First-principles data

We ran DFT-r2SCAN on ordered Cd₀.₂Zn₀.₈O (R3m) ((0001) plane strained biaxially by +2%) (remark: without LO-TO splitting) and found that its maximum zone-center phonon frequency (no LO-TO splitting) is 567 cm-1.
When ordered Sr₀.₈Ca₀.₂S (I4/mmm) is calculated with DFT-r2SCAN (remark: without LO-TO splitting), the maximum zone-center phonon frequency (no LO-TO splitting) is 294 cm-1.
When Zn₂SnGeP₄ (I-4) (+3.6% shear deformation between [100] and [001]) is calculated with DFT-r2SCAN (remark: without LO-TO splitting), the maximum zone-center phonon frequency (no LO-TO splitting) is 375 cm-1.
We ran DFT-r2SCAN on 2-MnP₄ ((010) plane strained biaxially by +2%) (remark: without LO-TO splitting) and found that its maximum zone-center phonon frequency (no LO-TO splitting) is 503 cm-1.
When HfMoC (Fmmm) is calculated with DFT-HSE06 (remark: without LO-TO splitting), the maximum zone-center phonon frequency (no LO-TO splitting) is 562 cm-1.
When LuCuOS (Cmme) is calculated with SevenNet-0 (machine-learned potential) (remark: without LO-TO splitting), the maximum zone-center phonon frequency (no LO-TO splitting) is 574 cm-1.
When ZrTiSnS₆ (P3m1) (-2% [11-20] uniaxial strain) is calculated with r2SCAN+D3(BJ) (remark: without LO-TO splitting), the maximum zone-center phonon frequency (no LO-TO splitting) is 381 cm-1.
We ran r2SCAN+D3(BJ) on HfTiSe2Te2 (P-3m1) (+1% uniaxial strain along [11-20]) (remark: without LO-TO splitting) and found that its maximum zone-center phonon frequency (no LO-TO splitting) is 272 cm-1.
When Mg₂CdZn₂O₅ (Imm2) is calculated with DFT-PBEsol (remark: without LO-TO splitting), the maximum zone-center phonon frequency (no LO-TO splitting) is 610 cm-1.
We ran r2SCAN+rVV10 on 2H-VTe₂ (P6₃/mmc) (remark: without LO-TO splitting) and found that its maximum zone-center phonon frequency (no LO-TO splitting) is 290 cm-1.
When LiRuF6 (P312) (+2.4% biaxial strain in the (0001) plane, other dimensions held) is calculated with DFT-HSE06 (remark: without LO-TO splitting), the maximum zone-center phonon frequency (no LO-TO splitting) is 669 cm-1.
When ordered GeS₀.₅Se₀.₅ (I4₁/amd) is calculated with optB88-vdW (remark: without LO-TO splitting), the maximum zone-center phonon frequency (no LO-TO splitting) is 175 cm-1.
When Cu₂HgBrCl₂I (P1) ((001) plane strained biaxially by +0.8%) is calculated with GFN1-xTB (tight binding) (remark: without LO-TO splitting), the maximum zone-center phonon frequency (no LO-TO splitting) is 242 cm-1.
When YSbO4 (Cmmm) is calculated with DFT (LDA) (remark: without LO-TO splitting), the maximum zone-center phonon frequency (no LO-TO splitting) is 753 cm-1.
When LaCo₄Al₃ (R-3m) (in the LaPt₄Al₃ lattice) is calculated with DFT-r2SCAN (remark: without LO-TO splitting), the maximum zone-center phonon frequency (no LO-TO splitting) is 380 cm-1.
When BaCaOSe (P63mc) (on the lattice of BaCaOS) is calculated with LC-ωPBE (remark: without LO-TO splitting), the maximum zone-center phonon frequency (no LO-TO splitting) is 585 cm-1.
We ran BEEF-vdW on Hf2SiC (P63/mmc) (on the lattice of Hf2SiN) (remark: without LO-TO splitting) and found that its maximum zone-center phonon frequency (no LO-TO splitting) is 606 cm-1.
When Ta5Ge (Cmmm) (on the lattice of Ta5Sn) is calculated with DFT-PBEsol (remark: without LO-TO splitting), the maximum zone-center phonon frequency (no LO-TO splitting) is 178 cm-1.
When KLiO (Cmce) is calculated with DFT-PBEsol (remark: without LO-TO splitting), the maximum zone-center phonon frequency (no LO-TO splitting) is 673 cm-1.
We ran HSE12 on cubic antiperovskite Ni₃CuN (remark: without LO-TO splitting) and found that its maximum zone-center phonon frequency (no LO-TO splitting) is 330 cm-1.
When WC-type ZrS (P-6m2) is calculated with PET-MAD-S 1.6 (machine-learned potential) (remark: without LO-TO splitting), the maximum zone-center phonon frequency (no LO-TO splitting) is 323 cm-1.
When alpha-SnSe (Pnma) is calculated with r2SCAN+rVV10 (remark: without LO-TO splitting), the maximum zone-center phonon frequency (no LO-TO splitting) is 194 cm-1.
We ran DFT-PBEsol on La₂Cu₂GeSi (P4mm) (remark: without LO-TO splitting) and found that its maximum zone-center phonon frequency (no LO-TO splitting) is 264 cm-1.
We ran MACE-MPA-0 (machine-learned potential) on La₂Zn₂I (P-6m2) (remark: without LO-TO splitting) and found that its maximum zone-center phonon frequency (no LO-TO splitting) is 161 cm-1.
We ran DFT-r2SCAN on KLi₂AsS₄ (I-42m) (remark: without LO-TO splitting) and found that its maximum zone-center phonon frequency (no LO-TO splitting) is 412 cm-1.
We ran DFT-HSE06 on TlMgScCl₆ (P312) (remark: without LO-TO splitting) and found that its maximum zone-center phonon frequency (no LO-TO splitting) is 333 cm-1.
When ZrTi₂B₆ (R-3m) is calculated with DFT-PBEsol (remark: without LO-TO splitting), the maximum zone-center phonon frequency (no LO-TO splitting) is 889 cm-1.
We ran DFT-PBEsol on Li₂TlAlSe₄ (I-4) (remark: without LO-TO splitting) and found that its maximum zone-center phonon frequency (no LO-TO splitting) is 365 cm-1.
We ran PET-OMat-S (machine-learned potential) on NbCu (P2/m) (remark: without LO-TO splitting) and found that its maximum zone-center phonon frequency (no LO-TO splitting) is 242 cm-1.
We ran DFT-HSE06 on Ca₃Cd (Pm-3m) (remark: without LO-TO splitting) and found that its maximum zone-center phonon frequency (no LO-TO splitting) is 204 cm-1.
When ZrTa₂Nb₂ (C2/m) is calculated with DFT-HSE06 (remark: without LO-TO splitting), the maximum zone-center phonon frequency (no LO-TO splitting) is 158 cm-1.
When La3YO (Pm-3m) (at 0.5 GPa) is calculated with DFT-HSE06 (remark: without LO-TO splitting), the maximum zone-center phonon frequency (no LO-TO splitting) is 268 cm-1.